DFT results

We ran SOGGA11 on intermetallic Ag$_{7}$Ni$_{2}$ (space group Fmmm, #69) and found that its E$_{form}$ is 0.11 eV/atom.
We ran PBEsol on strontium iron niobium oxide (Sr$_{3}$FeNb$_{2}$O$_{9}$) (space group P$\bar{3}$m1, #164) and found that its lowest zone-center optical phonon frequency (negative if imaginary) is -52.83 1/cm.
When C$_{18}$H$_{10}$Cl$_{2}$Sb$_{2}$O$_{4}$ (space group P2$_{1}$/c, #14) is calculated with HSE06+D3(BJ), the E$_{form}$ is -0.08 eV/atom.
When ordered YSi$_{0.5}$Ge$_{0.5}$ (space group Amm2, #38) is calculated with optB86b-vdW, the E$_{form}$ is -0.92 eV/atom.
When yttrium scandium indium nitride (YSc$_{4}$InN$_{6}$) (space group P3m1, #156) is calculated with MACE-MPA-0 (machine-learned potential), the stiffness matrix element C44 is 119.5 GPa, the Poisson's ratio (Voigt–Reuss–Hill average) is 0.211, the longitudinal sound velocity v$_{l}$ (polycrystalline) is 8.187 km/s, the polycrystalline transverse sound velocity is 4.952 km/s and the Θ$_{D}$ (elastic) is 705.8 K.
We ran HSE12 on Hf2Ti2Cd2AlGa (space group Pmm2) and found that its electronic DOS in a window of about ±0.4 eV centered on the Fermi energy is 0.568 states/eV per atom.
We ran PBEsol on Y3Ni2MnAl3 (space group P-62m) (spins up-up-down) and found that its mean nearest-neighbour distance is 2.692 Å.
When intermetallic W$_{2}$Co$_{3}$Ag$_{3}$ (space group Amm2, #38) is calculated with r²SCAN, the cell parameter a is 4.311 Å, the b is 5.344 Å, the unit cell dimension c is 10.04 Å, the density is 12.46 g/cc, the mean nearest-neighbour distance is 2.466 Å and the shortest Co–neighbor distance in the first coordination shell is 2.284 Å.
When hafnium zirconium nickel silicide (HfZr$_{2}$NiSi$_{4}$) (space group Pm, #6) (-0.75% (010) biaxial strain) is calculated with PBEsol, the electronic DOS in a window of about ±0.2 eV centered on the Fermi energy is 0.494 states/eV per atom, the E(ε) − E(0) is 1.081 meV/atom and the ⟨σ$_{∥}$⟩ (tension positive) is -1.513 GPa.
We ran HISS on C$_{14}$H$_{14}$N$_{4}$O$_{6}$ (space group P$\bar{1}$, #2) (+1.5% [100] uniaxial strain) and found that its calculated energy band gap is 4.26 eV.
We ran r²SCAN on intermetallic BaMgCu (space group P4/nmm, #129) (+1% (001) biaxial strain) and found that its (001) out-of-plane strain is -1.968 %.
When tungsten sulfide (W$_{5}$S$_{6}$) (space group P$\bar{3}$1c, #163) is calculated with r²SCAN, the E$_{form}$ is -0.19 eV/atom.
When Y$_{2}$Si$_{2}$O$_{7}$ (space group P2$_{1}$/m, #11) is calculated with GLLB-SC, the calculated energy band gap is 9.18 eV.
We ran PBEsol on intermetallic Ti$_{3}$VAu$_{2}$ (space group Cm, #8) and found that its volume is 15.9 Å³/atom.
When NiAu2 (space group Cmcm) is calculated with PBEsol (remark: doubtful: it relaxed to a cell whose proportions differ from the given one's by over 8%), the E$_{form}$ is 0.07 eV/atom.
We ran vdW-DF3-opt2 on Rb2NaP (space group P63/mmc) and found that its stiffness matrix element C33 is 21.94 GPa, its stiffness matrix element C44 is 10.23 GPa, its Poisson's ratio (Voigt–Reuss–Hill average) is 0.255, its longitudinal sound velocity v$_{l}$ (polycrystalline) is 3.221 km/s, its polycrystalline transverse sound velocity is 1.846 km/s and its Θ$_{D}$ (elastic) is 190.0 K.
When Ir5CoAl4 (space group P4/mmm) (at 20 GPa) is calculated with LDA, the calculated energy band gap is 0.00 eV.
We ran PBEsol on TiPo (space group P6$_{3}$/mmc, #194) and found that its electronic DOS in a window of about ±0.2 eV centered on the Fermi energy is 0.683 states/eV per atom and its ⟨v$_{F}$⟩ is 2.080 10⁵ m/s.
When TlBiSeTe (space group P$\bar{6}$m2, #187) is calculated with BEEF-vdW, the Θ$_{D}$ (elastic) is 143.7 K.
When titanium tantalum vanadium carbide (Ti$_{2}$TaV$_{3}$C$_{4}$) (space group P$\bar{3}$m1, #164) is calculated with r²SCAN, the volume is 11.6 Å³/atom.
When Cu2HgSiS2Te2 (space group Fmm2) is calculated with PET-OMAD-S (machine-learned potential), the E$_{form}$ is -0.21 eV/atom.
When ordered Ga$_{0.125}$Al$_{0.875}$P$_{0.25}$As$_{0.75}$ (space group Pm, #6) is calculated with LAK, the harmonic mean of the directional hole effective masses is 0.303 m_0.
We ran HSE06 on intermetallic Ti$_{3}$Fe$_{4}$Ga (space group P4/mmm, #123) (remark: doubtful: it includes the strain energy of another functional's geometry) and found that its E$_{form}$ is 0.08 eV/atom.
We ran HSE06+D3 on Sn$_{6}$H$_{12}$N$_{3}$OP (space group R3m, #160) and found that its calculated E$_{g}$ (direct) is 3.346 eV.